DFT results

r2SCAN meta-GGA run on Li6Si2O7 (lithium pyrosilicate) (P-421m) finished: bulk over shear modulus = 1.45, longitudinal sound speed = 8.33 km/s, transverse sound speed = 4.99 km/s, mean sound speed = 5.52 km/s, Debye temperature = 775 K, minimum lattice thermal conductivity = 2.3 W/(m K)
r2SCAN meta-GGA run on NaHg2 (P6/mmm) (remark: metallic, and in good metals electrons carry most of the heat) finished: bulk over shear modulus = 2.49, longitudinal sound speed = 2.15 km/s, transverse sound speed = 1.10 km/s, mean sound speed = 1.23 km/s, Debye temperature = 126 K, minimum lattice thermal conductivity = 0.29 W/(m K)
r2SCAN meta-GGA run on CaRuPtGe2 (I-4m2) (remark: metallic, and in good metals electrons carry most of the heat) finished: bulk over shear modulus = 1.77, longitudinal sound speed = 4.84 km/s, transverse sound speed = 2.74 km/s, mean sound speed = 3.05 km/s, Debye temperature = 346 K, minimum lattice thermal conductivity = 0.83 W/(m K)
r2SCAN meta-GGA run on YCu2Zn2 (I4/mmm) finished: bulk over shear modulus = 3.32, longitudinal sound speed = 4.43 km/s, transverse sound speed = 2.05 km/s, mean sound speed = 2.31 km/s, Debye temperature = 269 K, minimum lattice thermal conductivity = 0.73 W/(m K)
r2SCAN meta-GGA run on Sc5Co2PtIn2 (P4/mbm) (remark: metallic, and in good metals electrons carry most of the heat) finished: bulk over shear modulus = 2.65, longitudinal sound speed = 4.56 km/s, transverse sound speed = 2.28 km/s, mean sound speed = 2.56 km/s, Debye temperature = 285 K, minimum lattice thermal conductivity = 0.71 W/(m K)
r2SCAN meta-GGA run on Nb3Te2 (P21/m) (remark: metallic, and in good metals electrons carry most of the heat) finished: bulk over shear modulus = 1.94, longitudinal sound speed = 4.42 km/s, transverse sound speed = 2.45 km/s, mean sound speed = 2.73 km/s, Debye temperature = 287 K, minimum lattice thermal conductivity = 0.65 W/(m K)
r2SCAN meta-GGA run on Ag2Se (P212121) finished: bulk over shear modulus = 4.73, longitudinal sound speed = 3.22 km/s, transverse sound speed = 1.31 km/s, mean sound speed = 1.48 km/s, Debye temperature = 162 K, minimum lattice thermal conductivity = 0.44 W/(m K) [experiment: Debye temperature = 141 K (298 K)]
r2SCAN meta-GGA run on BaCuO2 (P3121) finished: bulk over shear modulus = 3.29, longitudinal sound speed = 4.58 km/s, transverse sound speed = 2.13 km/s, mean sound speed = 2.40 km/s, Debye temperature = 281 K, minimum lattice thermal conductivity = 0.76 W/(m K)